When BaSr₂Mg₂Cu₂P₄ in P-3m1 is calculated with HSE06 hybrid DFT, the magnetic moment is 0.00 μB/atom. We ran r2SCAN meta-GGA on the ScTaC (001) surface in Imma and found that its surface energy is 2.03 J/m2. We ran r2SCAN+rVV10 on the ZnGeTe₂ (01-11) surface in P3m1 and found that its surface energy is 0.48 J/m2. When Ti₄Nb₂N₇ in P-3m1 is calculated with r2SCAN meta-GGA, the formation energy is -1.49 eV/atom. When PbMg₃₁Zn₈O₄₀ in I4/m is calculated with HSE06 hybrid DFT, the calculated least direct gap is 3.24 eV and the calculated band gap with spin-orbit coupling is 3.05 eV. We ran HSE06 hybrid DFT on Rb2SrSnO4 in I-4 and found that its volume is 22.2 Å³/atom. When PtGeSi in F-43m is calculated with r2SCAN meta-GGA, the magnetic moment is 0.00 μB/atom. We ran r2SCAN+rVV10 on CdI2-type HfS₂ and found that its bulk modulus is 39 GPa. When HfS2 (P-3m1) is measured, the bulk modulus is 31.9 GPa.